Simulation summary

crystal & symmetry & case & method & remark & result \\
\hline
orthorhombic Y5Ge6 (yttrium germanide) & Cmmm & - & r²SCAN+D3(BJ)-ATM & - & density of states within about 0.4 eV of the Fermi energy 0.414 states/eV per atom \\
orthorhombic Zr5Al2Sb (zirconium aluminum antimonide) & Fmmm & Bi dopant on a Sb site (Bi_Sb), 1/4 substitution & HSE06 & - & density of states within about 0.4 eV of the Fermi energy 0.790 states/eV per atom \\
tetragonal YPd3Ga4 intermetallic & P4/mmm & Ag dopant on a Pd site (Ag_Pd) (8-fold site), 16.7% Ag doping & HSE06 & - & density of states within about 0.4 eV of the Fermi energy 0.389 states/eV per atom \\
hexagonal YNi2Al3 intermetallic & P6/mmm & - & HSE06 & - & density of states within about 0.4 eV of the Fermi energy 0.350 states/eV per atom \\
orthorhombic SnSi7C2Ge6 & Imm2 & neutral O in an interstitial position (O_i), 32-atom supercell & GFN1-xTB (tight binding) & - & density of states within about 0.4 eV of the Fermi energy 0.199 states/eV per atom \\
Ti2Ir2CoCuAl2 & P-4m2 & - & r²SCAN+rVV10 & - & density of states within about 0.4 eV of the Fermi energy 0.470 states/eV per atom; degree of spin polarisation around EF 33.41 %; largest local magnetic moment (spin contribution) 1.455 μB \\
GdRu3B2 & P6/mmm & - & HSE06 & - & density of states within about 0.4 eV of the Fermi energy 0.415 states/eV per atom; degree of spin polarisation around EF 30.44 %; largest local magnetic moment (spin contribution) 7.230 μB \\
monoclinic TaMo10 intermetallic & C2/m & - & SG4 & - & density of states within about 0.4 eV of the Fermi energy 0.584 states/eV per atom \\
tetragonal TaMoN (tantalum molybdenum nitride) & P4/nmm & Zr dopant on a Mo site (Zr_Mo), 1/8 substitution & WC & - & density of states within about 0.4 eV of the Fermi energy 0.340 states/eV per atom \\
orthorhombic La4Cu3S4O4 & Fmm2 & neutral O vacancy (V_O) (site 1 of 2), 30-atom supercell & r²SCAN & - & density of states within about 0.4 eV of the Fermi energy 0.008 states/eV per atom \\
tetragonal ScPt5P (scandium platinum phosphide) & P4/mmm & - & BEEF-vdW & - & density of states within about 0.4 eV of the Fermi energy 0.253 states/eV per atom \\
triclinic TaWMo4P6 (tantalum tungsten molybdenum phosphide) & P1 & neutral Mo vacancy (V_Mo) (site 2 of 4), 36-atom supercell & PBEsol & - & density of states within about 0.4 eV of the Fermi energy 0.382 states/eV per atom \\
tetragonal Ti2MoPd intermetallic & P4/mmm & Cr dopant on a Mo site (Cr_Mo), 1/8 substitution & PBEsol & - & density of states within about 0.4 eV of the Fermi energy 0.757 states/eV per atom \\
tetragonal CsNi2F6 (cesium nickel fluoride) & I4_1/amd & - & BEEF-vdW & - & density of states within about 0.4 eV of the Fermi energy 0.272 states/eV per atom; degree of spin polarisation around EF 47.06 %; largest local magnetic moment (spin contribution) 1.274 μB \\
L12 VRh3 & - & Hf dopant on a vanadium site (Hf_V), 1/8 substitution & HSE06 & - & density of states within about 0.4 eV of the Fermi energy 0.426 states/eV per atom \\
hexagonal ScAuSi (scandium gold silicide) & P-6m2 & neutral Au on the Sc site (Au_Sc) (site 2 of 2), 24-atom supercell & r²SCAN & doubtful: the average over energy may be far from the value at the Fermi level itself, and can even change the other way & density of states within about 0.4 eV of the Fermi energy 0.274 states/eV per atom \\